Calculated properties

When ScAu (Pmma) is calculated with r²SCAN, the electronic density of states near the Fermi level (within about 0.4 eV) is 0.696 states/eV per atom.
We ran OFR2 on trigonal TaZrSeTe3 (P3m1) and found that its electronic density of states near the Fermi level (within about 0.4 eV) is 0.441 states/eV per atom.
When orthorhombic calcium lanthanum copper silicide (CaLaCu2Si4) (Amm2) is calculated with vdW-DF3-opt2, the electronic density of states near the Fermi level (within about 0.4 eV) is 0.317 states/eV per atom.
We ran SOGGA on Nb4C3 (R-3m) and found that its electronic density of states near the Fermi level (within about 0.4 eV) is 0.352 states/eV per atom.
When trigonal barium strontium zirconium arsenide (BaSrZr2As4) (P-3m1) (2 + 2 superlattice) is calculated with r²SCAN (remark: doubtful: differences from other cells or methods may come from unequal k-meshes, smearings or other settings), the electronic density of states near the Fermi level (within about 0.4 eV) is 0.164 states/eV per atom.
We ran r²SCAN on rhombohedral intermetallic Nb2Cd3Ir3 (R-3m) (2 + 2 superlattice) and found that its electronic density of states near the Fermi level (within about 0.4 eV) is 0.469 states/eV per atom.
We ran r²SCAN on cubic intermetallic Cu3In (Pm-3m) and found that its electronic density of states near the Fermi level (within about 0.4 eV) is 0.279 states/eV per atom.
We ran WC on orthorhombic TiSeS (Imma) (1 + 1 superlattice) and found that its electronic density of states near the Fermi level (within about 0.4 eV) is 0.290 states/eV per atom.